- OH-terminated α-quartz SiO2(0001) (geminal silanols, 9.7 OH/nm²), etch step (*O)2SiF2 + H2(g) → (*O)SiHF2 + *OH (H2 breaking the Si-O back bond), A_cell = 1.44 nm²: transition-state theory on HSE06-D3(BJ)//r2SCAN+rVV10 with a ωB97M-V cluster correction (remark: r2SCAN+rVV10 missed its lab check on barriers; a higher saddle may lie on the way; a lower path may exist) base-10 logarithm of the reaction rate in s⁻¹ per unoccupied site, starting from the gaseous reactant at 1 Torr and 25 °C -40.3, base-10 logarithm of the reaction rate in s⁻¹ per unoccupied site, starting from the gaseous reactant at 1 Torr and 250 °C -21.3, base-10 logarithm of the reaction rate in s⁻¹ per unoccupied site, starting from the gaseous reactant at 1 Torr and 600 °C -11.2
- bromine-passivated (2×1) reconstruction of the silicon (001) surface, outside the reaction site, reaction SiH4(g) → SiH3* + H* (dissociative adsorption) at the two atoms of one dimer (bare Si and bare Si), in-plane supercell area 2.36 nm²: transition-state theory on rev-vdW-DF2//r2SCAN+rVV10 (remark: r2SCAN+rVV10 missed its lab check on barriers) log₁₀ of the rate of crossing the barrier from the gas, per free site, in s⁻¹, at p = 1 Torr and T = 400 °C 3.8, log₁₀ of the rate of crossing the barrier from the gas, per free site, in s⁻¹, at p = 1 Torr and T = 600 °C 3.6, log₁₀ of the rate of crossing the barrier from the gas, per free site, in s⁻¹, at p = 1 Torr and T = 800 °C 3.5, log₁₀ of the rate of crossing the barrier from the gas, per free site, in s⁻¹, at p = 1 Torr and T = 1000 °C 3.5, log10 k_ads→TS (k in s⁻¹) at 400 °C 10.3, log10 k_ads→TS (k in s⁻¹) at 600 °C 10.8
- clean Si(001)-2×1, reaction C2H4(g) → C2H4* (addition to dangling bonds; one C atom bonds to each site) at neighbouring atoms of two dimers in one row (bare Ge and bare Ge), 2.36 nm² cell: transition-state theory on HSE06-D3(BJ)//r2SCAN+rVV10 (remark: r2SCAN+rVV10 missed its lab check on barriers; a state with two lone dangling bonds may have a lower, spin-polarized form) log₁₀ of the rate of crossing the barrier from the gas, per free site, in s⁻¹, at p = 1 Torr and T = 400 °C 4.4, log₁₀ of the rate of crossing the barrier from the gas, per free site, in s⁻¹, at p = 1 Torr and T = 600 °C 3.9, log₁₀ of the rate of crossing the barrier from the gas, per free site, in s⁻¹, at p = 1 Torr and T = 800 °C 3.6, log₁₀ of the rate of crossing the barrier from the gas, per free site, in s⁻¹, at p = 1 Torr and T = 1000 °C 3.4, log10 k_ads→TS (k in s⁻¹) at 400 °C 10.1, log10 k_ads→TS (k in s⁻¹) at 600 °C 10.6